First-principles data

1. the reaction Al(C2H5)3F* + TaF4* → Al(C2H5)2F* + Ta(C2H5)F4* on Al-terminated Al3Ta(110): rev-vdW-DF2 (remark: the saddle is only one stage's, and another may be higher; DFT didn't follow the whole path) aluminum-carbon distance in the activated complex (bond being broken) 3.52 Å, length of the forming C-Ta bond in the transition state 2.23 Å, abs(ν_imag) at the TS, rigid slab 57 cm-1, q_ads(TS), net Bader charge -2.26 e, zero-point vibrational energy correction to the forward reaction barrier 0.06 eV
2. Al(CH3CH(CH2)CH3)2I(ad) → Al(CH3CH(CH2)CH3)I(ad) + CH3CH(CH2)CH3(ad) on Al3Sc(111) (Al/Sc-terminated): rev-vdW-DF2 aluminum-carbon distance in the activated complex (bond being broken) 2.77 Å, abs(ν_imag) at the TS, rigid slab 104 cm-1, q_ads(TS), net Bader charge -1.19 e, zero-point vibrational energy correction to the forward reaction barrier -0.02 eV
3. reaction Al(N(CH3)2)(EtCp)* → Al(N(CH3)2)* + (EtCp)* on Al-terminated RuAl(100): rev-vdW-DF2 aluminum-carbon distance in the activated complex (bond being broken) 2.51 Å, abs(ν_imag) at the TS, rigid slab 47 cm-1, q_ads(TS), net Bader charge -0.93 e, zero-point vibrational energy correction to the forward reaction barrier -0.06 eV
4. conversion of Al(CH3CH(CH2)CH3)F(ad) to AlF(ad) + CH3CH(CH2)CH3(ad) on the mixed Al/Ni termination of NiAl(110): rev-vdW-DF2 aluminum-carbon distance in the activated complex (bond being broken) 3.06 Å, abs(ν_imag) at the TS, rigid slab 27 cm-1, q_ads(TS), net Bader charge 0.05 e, zero-point vibrational energy correction to the forward reaction barrier -0.05 eV
5. fragmentation of adsorbed Al(C2H5)I into AlI and C2H5 adspecies on Al-terminated Al3Ti(110): rev-vdW-DF2 aluminum-carbon distance in the activated complex (bond being broken) 2.59 Å, abs(ν_imag) at the TS, rigid slab 47 cm-1, q_ads(TS), net Bader charge -0.88 e, zero-point vibrational energy correction to the forward reaction barrier -0.02 eV
6. reaction Al(EtCp)Cl2* → AlCl2* + (EtCp)* on Al/Ir-terminated IrAl(110): rev-vdW-DF2 aluminum-carbon distance in the activated complex (bond being broken) 3.06 Å, abs(ν_imag) at the TS, rigid slab 120 cm-1, q_ads(TS), net Bader charge 0.04 e, zero-point vibrational energy correction to the forward reaction barrier -0.04 eV
7. the reaction Al(C2H5)2(acac)* → Al(C2H5)(acac)* + C2H5* on Al-terminated θ-CuAl2(001), acac: acetylacetonate: rev-vdW-DF2 aluminum-carbon distance in the activated complex (bond being broken) 2.26 Å, abs(ν_imag) at the TS, rigid slab 47 cm-1, q_ads(TS), net Bader charge -1.78 e, zero-point vibrational energy correction to the forward reaction barrier -0.02 eV
8. the reaction Al(CH3CH(CH2)CH3)2(Me-amd)* → Al(CH3CH(CH2)CH3)(Me-amd)* + CH3CH(CH2)CH3* on Al/Rh-terminated RhAl(110), Me-amd: N,N'-dimethylacetamidinate: rev-vdW-DF2 aluminum-carbon distance in the activated complex (bond being broken) 2.90 Å, abs(ν_imag) at the TS, rigid slab 91 cm-1, q_ads(TS), net Bader charge -0.18 e, zero-point vibrational energy correction to the forward reaction barrier -0.02 eV